Formula & Symmetry & Functional & Remark & Enthalpy of mixing ΔH$_{mix}$ from the Fmm2 end members Si$_2$CGe and Si$_2$SnGe [meV/atom] \\
\hline
ordered Si$_3$Sn$_{0.5}$Ge$_{1.5}$C & Fmm2, No. 42 & optB86b-vdW & doubtful: it includes the strain energy of another functional's geometry & -4.648 \\